Calculated properties

β-Si<sub>3</sub>N<sub>4</sub>, C-vacancy pair (C<sub>Si</sub>–Vac<sub>N</sub>), charge 0, spin 1/2, on the N site with 3 Si at a mean 1.73 Å, about Cs symmetry, nucleus: N with 1 C at 1.46 Å and 2 Si at 1.76 to 1.78 Å, 1.46 Å from the atom with the most spin, mean of 2 alike | DFT-HSE06 | ¹⁴N HFC principal value A<sub>ii</sub> (lowest in magnitude) -3.00 MHz | nitrogen-14 hyperfine interaction tensor eigenvalue with the middle absolute value -3.23 MHz | largest-magnitude principal value of the ¹⁴N hyperfine tensor 5.60 MHz | part of the ¹⁴N hyperfine constant a<sub>iso</sub> due to core-electron spin polarization -1.80 MHz